compound; space group; functional; average QTAIM atomic volume of Rb [Å^3]; average QTAIM atomic volume of Tl [Å^3]; average QTAIM atomic volume of Ru [Å^3]; average QTAIM atomic volume of Cl [Å^3]
Rb2TlRuCl6; I4/m; r²SCAN+rVV10; 29.9; 28.5; 13.5; 31.2